Computed values

## InBNSb (P3m1), -0.75% (11$\bar{2}$0) biaxial strain
PBE results
remark: doubtful
mean Fermi velocity: 3.847 10⁵ m/s

## FeIrPdNi (Pmmm)
PBE results
mean Fermi velocity: 3.367 10⁵ m/s
spin polarisation near the Fermi level: -5.55 %
largest spin moment on one atom: 3.120 μB